Q: What does r2SCAN meta-GGA give for the (130) facet of CrB-type tantalum monoboride?
A: The surface energy per unit area is 3.7 J/m2.

Task: estimate the r2SCAN meta-GGA result for the (110) surface of Fe2Pd (Immm).
Answer: surface energy per unit area 1.9 J/m2